{"formula": "Ru impurity at the Σ5 (210)[001] symmetric tilt grain boundary in face-centered cubic Rh", "case": "solute at the Rh site with the most free volume, 1 atom per 0.81 nm²", "xc": "r2SCAN", "remark": "this method missed its lab check", "solute binding energy relative to a substitutional site in bulk Rh, negative if bound [eV]": 0.32}
{"formula": "the gas-phase dissociative ionization e⁻ + MoOCl(NEt2) → MoCl(NEt2) + O⁺ + 2 e⁻", "xc": "PBE0-D3(BJ)//ωB97X-D3(BJ)", "remark": "not checked against measurements; a ground state's spin is unsure", "0 K thermochemical threshold energy [eV]": 20.14}